{"compound": "Heusler MnNi2Ge", "space_group": "Fm-3m, No. 225", "method": "SCAN", "net magnetization [Bohr magnetons per atom]": 1.08}
{"compound": "wurtzite magnesium telluride", "space_group": "P63mc, No. 186", "system": "biaxially strained by -1.2% in the (0001) plane", "method": "PBEsol", "perpendicular strain ε⊥ along the (0001) normal [%]": 1.110}
{"compound": "ordered GeS0.25Se0.5Te0.25", "space_group": "Pm, No. 6", "system": "Pm ordered phase, 44% dissimilar pairs", "method": "PBE0@PBE", "calculated bandgap [eV]": 1.55}
{"compound": "BaPbRu2O6", "space_group": "Imm2, No. 44", "method": "PBE", "net magnetization [Bohr magnetons per atom]": 0.39}